Task: estimate the HSE06 result for La3P2Se (Immm, orthorhombic).
Answer: D(E) averaged from about 0.2 eV below to about 0.2 eV above E_F 0.245 states/eV per atom, Voigt–Reuss–Hill shear modulus 47.61 GPa, Young's modulus (Voigt–Reuss–Hill average) 118.5 GPa, polycrystalline Poisson's ratio ν (Hill average) 0.244, polycrystalline P-wave velocity 5.025 km s⁻¹ and speed of sound (shear waves, polycrystal) 2.923 km s⁻¹